r²SCAN+rVV10 gives polar orthorhombic (Pca21) Hf$_{0.5}$Zr$_{0.5}$O$_{2}$ with Ti on 6.25% of the cation sites (clamped to the polar phase's (111) plane at +1% biaxial strain, in its own lowest orientation, one quasi-random Hf15Zr15Ti2O64 cell) (remark: not checked against measurements) a shortest edge of the pseudocubic cell of 5.036 Å, a middle edge of the pseudocubic cell of 5.062 Å and a longest edge of the pseudocubic cell of 5.275 Å.
GGA-PBEsol gives antipolar orthorhombic (Pbca) HfO2 with Al on 3.12% of the cation sites and Nb on 3.12% of the cation sites (stress-free, one quasi-random Hf30AlNbO64 cell) (remark: not checked against measurements) a shortest edge of the pseudocubic cell of 4.979 Å, a middle edge of the pseudocubic cell of 5.034 Å and a longest edge of the pseudocubic cell of 5.200 Å.